Computed values

CaYCuTe3 (space group P2_1/m), (001) surface, outermost layer 2 Te, subsurface Y, from the bulk band edges; HSE06; ionization potential (IP) 5.10 eV
Ba2IrO5 (space group Pnma), (001) surface, outermost layer Ba, subsurface O, from the bulk band edges; HSE06; ionization potential (IP) 4.37 eV
La3NbO7 (space group C222_1), (001) surface, outermost layer O, subsurface O and LaNb, from the bulk band edges; r²SCAN; ionization potential (IP) 5.97 eV
ordered Ga0.75Al0.25N (space group Pm), (010) surface, outermost layer GaAlN2, subsurface Ga2N2, from the bulk band edges; r²SCAN; ionization potential (IP) 5.98 eV
BaCu2Te2 (space group Pnma), (100) surface, outermost layer Ba, subsurface Te, from the bulk band edges; r²SCAN+rVV10; ionization potential (IP) 3.53 eV
La2CuScTe5 (space group Cmc2_1), (001) surface, outermost layer half a plane of La, subsurface Te, from the bulk band edges; HSE06; ionization potential (IP) 4.21 eV
SrLuCuSe3 (space group Cmcm), (130) surface, outermost layer Cu, subsurface SrSe, from the bulk band edges; r²SCAN; ionization potential (IP) 4.13 eV
Mg2Sn2AsP3 (space group C2), (11-1) surface, outermost layer MgSnP2, subsurface MgSnAsP, from the bulk band edges; HSE06; ionization potential (IP) 5.64 eV